Calculated properties

InGaZnO₄ (P2/m), sulfur dopant on an oxygen site (SO), with its cations ordered, on the O site with 2 Ga + 2 Zn neighbours at a mean 2.03 Å, net spin 0 μB at charge +2 and 1 μB at charge +1, in a metastable form at charge +2 / r²SCAN (remark: one charge is never the lowest (negative U); one charge would lose its carrier to a band) / mass-weighted displacement ΔQ between the charge states (+2/+1) 8.84 amu^½ Å / largest displacement of an atom between the charge states (+2/+1) 0.68 Å
monoclinic HfO₂, lanthanum dopant on a hafnium site (LaHf), net spin 2 μB at charge +1 and 1 μB at charge 0 / HISS (remark: the same atoms are lower as another defect) / mass-weighted displacement ΔQ between the charge states (+1/0) 2.95 amu^½ Å / largest displacement of an atom between the charge states (+1/0) 0.28 Å
GaN, silicon dopant on a nitrogen site (SiN), net spin 0 μB at charge +5 and 1 μB at charge +4 / HSE06 (remark: it has rearranged away from the named sites; one charge is never the lowest (negative U); the same atoms are lower as another defect; an unsure charge correction) / mass-weighted displacement ΔQ between the charge states (+5/+4) 5.81 amu^½ Å / largest displacement of an atom between the charge states (+5/+4) 0.56 Å
β-Si₃N₄, tantalum dopant on a silicon site (TaSi), net spin 0 μB at charge +1 and 1 μB at charge 0 / r²SCAN / mass-weighted displacement ΔQ between the charge states (+1/0) 1.86 amu^½ Å / largest displacement of an atom between the charge states (+1/0) 0.12 Å
alpha-quartz SiO₂, aluminum dopant on a silicon site (AlSi), net spin 1 μB at charge 0 and 0 μB at charge -1 / DD-r²SCAN / mass-weighted displacement ΔQ between the charge states (0/-1) 2.21 amu^½ Å / largest displacement of an atom between the charge states (0/-1) 0.17 Å
4H-SiC (P6₃mc), tantalum interstitial defect (Taᵢ), net spin 1 μB at charge +4 and 0 μB at charge +3 / r²SCAN (remark: the same atoms are lower as another defect; an unsure charge correction; one charge would lose its carrier to a band) / mass-weighted displacement ΔQ between the charge states (+4/+3) 2.39 amu^½ Å / largest displacement of an atom between the charge states (+4/+3) 0.15 Å
interstitial O near the interface of amorphous Al2O3 on amorphous InGa3Zn2O8, 2.9 Å into the amorphous Al2O3 from interface 2, bonded to 4 Al at charge +2, bonded to 3 Al at charge -2 / HSE06 (remark: one site in one model; a metastable level; the defect moves or rebonds away from this site; this method missed its lab check; includes rebonding) / mass-weighted displacement ΔQ between the charge states (+2/+1) 5.6 amu^½ Å
Si, complex of a silicon vacancy and an oxygen interstitial defect (Va(Si)–Oᵢ), net spin 0 μB at charge 0 and 1 μB at charge -1 / r²SCAN / mass-weighted displacement ΔQ between the charge states (0/-1) 1.75 amu^½ Å / largest displacement of an atom between the charge states (0/-1) 0.13 Å
zincblende Si₀.₅Ge₀.₅ (F4̄3m), vanadium interstitial defect, an ordered alloy, net spin 4 μB at charge +1 and 3 μB at charge 0, in a metastable form at charge 0 / HSE06 (remark: a lower electronic state was found; one charge would lose its carrier to a band) / mass-weighted displacement ΔQ between the charge states (+1/0) 0.79 amu^½ Å / largest displacement of an atom between the charge states (+1/0) 0.04 Å